Crystal & Space group & System & Functional & Result & lab value \\
\hline
c-boron monoarsenide & - & - & DFT-r2SCAN & length of lattice vector a 4.787 Å; crystallographic density D$_{x}$ 5.192 g/cm3; mean distance to the closest neighbouring atom 2.073 Å; shortest B–neighbor distance in the first coordination shell 2.073 Å; longest B–neighbour distance in the first coordination sphere 2.073 Å & a = 4.78 Å (zincblende, 298 K), density = 5.22 g/cm³ (zincblende, 300 K) \\
AlGaLaZn$_{2}$ & Imm2 & - & DFT-PBEsol & length of lattice vector a 4.203 Å; lattice parameter b 4.215 Å; unit-cell edge length c 10.79 Å; crystallographic density D$_{x}$ 6.367 g/cm3; mean distance to the closest neighbouring atom 2.638 Å & - \\
Pt$_{3}$Ta & Fmmm & - & DFT-r2SCAN & length of lattice vector a 5.566 Å; lattice parameter b 5.571 Å; unit-cell edge length c 8.041 Å; crystallographic density D$_{x}$ 20.41 g/cm3; mean distance to the closest neighbouring atom 2.783 Å; mean Ta–neighbor distance (12 nearest neighbors) 2.804 Å & - \\
AlGaSc$_{6}$Si$_{4}$ & C2/m & - & DFT-r2SCAN & length of lattice vector a 5.598 Å; lattice parameter b 14.32 Å; unit-cell edge length c 5.598 Å; crystallographic density D$_{x}$ 3.546 g/cm3; mean distance to the closest neighbouring atom 2.733 Å; β angle of the conventional unit cell 92.50 degrees & - \\
In2Al2P3Sb & R3m & +2% biaxial strain in the (11-20) plane & DFT-HSE06 & length of lattice vector a 4.194 Å; unit-cell edge length c 41.39 Å; crystallographic density D$_{x}$ 4.002 g/cm3; mean distance to the closest neighbouring atom 2.485 Å; shortest P–neighbor distance in the first coordination shell 2.388 Å; longest P–neighbour distance in the first coordination sphere 2.584 Å & - \\
PtNiCuAl2 & Cm & - & DFT-r2SCAN & length of lattice vector a 7.034 Å; lattice parameter b 4.058 Å; unit-cell edge length c 5.034 Å; crystallographic density D$_{x}$ 8.582 g/cm3; mean distance to the closest neighbouring atom 2.445 Å; mean Ni–neighbor distance (11 nearest neighbors) 2.579 Å & - \\
AgAu$_{3}$Zn$_{4}$ & R$\bar{3}$m & external pressure of 20 GPa & DFT-r2SCAN & length of lattice vector a 4.281 Å; unit-cell edge length c 21.00 Å; crystallographic density D$_{x}$ 14.35 g/cm3; mean distance to the closest neighbouring atom 2.604 Å; shortest Zn–neighbor distance in the first coordination shell 2.591 Å; longest Zn–neighbour distance in the first coordination sphere 3.028 Å & - \\
CuCd2InSe4 & Cm & -1% biaxial strain in the (010) plane & DFT-r2SCAN & length of lattice vector a 15.51 Å; lattice parameter b 4.262 Å; unit-cell edge length c 7.219 Å; crystallographic density D$_{x}$ 5.651 g/cm3; mean distance to the closest neighbouring atom 2.521 Å; shortest Cd–neighbor distance in the first coordination shell 2.587 Å & - \\
Ga$_{2}$PSb & R3m & ε_[0001] = -2.4%, uniaxial & DFT-r2SCAN & length of lattice vector a 4.117 Å; unit-cell edge length c 19.67 Å; crystallographic density D$_{x}$ 5.040 g/cm3; mean distance to the closest neighbouring atom 2.422 Å; shortest Sb–neighbor distance in the first coordination shell 2.561 Å; longest Sb–neighbour distance in the first coordination sphere 2.610 Å & - \\
BrCdCl$_{5}$KSb & P1 & - & DFT-PBEsol & length of lattice vector a 6.824 Å; lattice parameter b 6.878 Å; unit-cell edge length c 6.904 Å; crystallographic density D$_{x}$ 3.131 g/cm3; mean distance to the closest neighbouring atom 2.696 Å & - \\
SrCaO2 & P4/mmm & at 4 GPa & DFT-r2SCAN & length of lattice vector a 3.500 Å; unit-cell edge length c 4.946 Å; crystallographic density D$_{x}$ 4.377 g/cm3; mean distance to the closest neighbouring atom 2.473 Å; shortest O–neighbor distance in the first coordination shell 2.473 Å; longest O–neighbour distance in the first coordination sphere 2.475 Å & - \\
S$_{4}$Se$_{3}$Zn$_{7}$ & R3m & - & DFT-r2SCAN & length of lattice vector a 3.891 Å; unit-cell edge length c 66.96 Å; crystallographic density D$_{x}$ 4.669 g/cm3; mean distance to the closest neighbouring atom 2.363 Å & - \\
Al$_{5}$As$_{5}$GaSb & P3m1 & -4.5% equibiaxial strain in (0001) & DFT-HSE06 & length of lattice vector a 3.881 Å; unit-cell edge length c 20.52 Å; crystallographic density D$_{x}$ 4.349 g/cm3; mean distance to the closest neighbouring atom 2.423 Å; shortest Ga–neighbor distance in the first coordination shell 2.412 Å; longest Ga–neighbour distance in the first coordination sphere 2.452 Å & - \\
Li$_{2}$MnSe$_{4}$Sn & I$\bar{4}$ & -3% equibiaxial strain in (001) & DFT-HSE06 & length of lattice vector a 5.791 Å; unit-cell edge length c 11.96 Å; crystallographic density D$_{x}$ 4.168 g/cm3; mean distance to the closest neighbouring atom 2.527 Å; shortest Mn–neighbor distance in the first coordination shell 2.550 Å; longest Mn–neighbour distance in the first coordination sphere 2.550 Å & unstrained Li2MnSe4Sn (orthorhombic): density = 4.126 g/cm³ (calculated from X-ray cell) \\
CoNiCuAl3 & P3m1 & -1.6% biaxial strain in the (11-20) plane & DFT-r2SCAN & length of lattice vector a 4.023 Å; unit-cell edge length c 4.938 Å; crystallographic density D$_{x}$ 6.211 g/cm3; mean distance to the closest neighbouring atom 2.422 Å; shortest Co–neighbor distance in the first coordination shell 2.436 Å; longest Co–neighbour distance in the first coordination sphere 2.857 Å & - \\
AuNb$_{8}$ & I4/mmm & - & DFT-r2SCAN & length of lattice vector a 9.737 Å; unit-cell edge length c 3.404 Å; crystallographic density D$_{x}$ 9.675 g/cm3; mean distance to the closest neighbouring atom 2.834 Å & - \\